Calculated properties

At the r²SCAN level, Co2Si3P [P-4m2, tetragonal] shows a plasma frequency of 5.29 eV, a rms Fermi velocity of 7.32 ×10⁵ m/s, a resistivity times mean free path of 13.7 ×10⁻¹⁶ Ω m², a lowest plasma frequency of 5.18 eV, a highest plasma frequency of 5.34 eV and a resistivity times mean free path along best axis of 13.5 ×10⁻¹⁶ Ω m².

At the r²SCAN level, Sc5Co4Rh [P4/mmm, tetragonal] shows a plasma frequency of 2.93 eV, a rms Fermi velocity of 4.28 ×10⁵ m/s, a resistivity times mean free path of 26.0 ×10⁻¹⁶ Ω m², a lowest plasma frequency of 2.38 eV, a highest plasma frequency of 3.17 eV and a resistivity times mean free path along best axis of 21.6 ×10⁻¹⁶ Ω m².

According to r²SCAN+rVV10, FrHfCl14 [P1] has a plasma frequency of 0.41 eV, a rms Fermi velocity of 0.66 ×10⁵ m/s, a resistivity times mean free path of 229 ×10⁻¹⁶ Ω m², a lowest plasma frequency of 0.21 eV, a highest plasma frequency of 0.62 eV and a resistivity times mean free path along best axis of 115 ×10⁻¹⁶ Ω m².

According to r²SCAN, Zr4V2Zn3C3 [C2/c, monoclinic] has a plasma frequency of 2.35 eV, a rms Fermi velocity of 2.58 ×10⁵ m/s, a resistivity times mean free path of 24.4 ×10⁻¹⁶ Ω m², a lowest plasma frequency of 1.72 eV, a highest plasma frequency of 2.76 eV and a resistivity times mean free path along best axis of 17.7 ×10⁻¹⁶ Ω m².

According to r²SCAN, V6NiSi [Pm-3] has a plasma frequency of 3.19 eV, a rms Fermi velocity of 2.09 ×10⁵ m/s, a resistivity times mean free path of 11.1 ×10⁻¹⁶ Ω m² and a spin polarisation of current of -10 %.

At the r²SCAN level, LaAuAsO [P4/nmm, tetragonal] shows a plasma frequency of 2.75 eV, a rms Fermi velocity of 3.00 ×10⁵ m/s, a resistivity times mean free path of 20.9 ×10⁻¹⁶ Ω m², a lowest plasma frequency of 1.78 eV, a highest plasma frequency of 3.13 eV and a resistivity times mean free path along best axis of 16.6 ×10⁻¹⁶ Ω m².

At the r²SCAN level, LiRhSn4 [I4/mcm] shows a plasma frequency of 3.26 eV, a rms Fermi velocity of 6.57 ×10⁵ m/s, a resistivity times mean free path of 33.9 ×10⁻¹⁶ Ω m², a lowest plasma frequency of 2.26 eV, a highest plasma frequency of 4.64 eV and a resistivity times mean free path along best axis of 19.0 ×10⁻¹⁶ Ω m².

At the r²SCAN level, Ca3Pd2Ag [P4/mmm] shows a plasma frequency of 5.11 eV, a rms Fermi velocity of 8.86 ×10⁵ m/s, a resistivity times mean free path of 17.6 ×10⁻¹⁶ Ω m², a lowest plasma frequency of 4.83 eV, a highest plasma frequency of 5.25 eV and a resistivity times mean free path along best axis of 16.3 ×10⁻¹⁶ Ω m².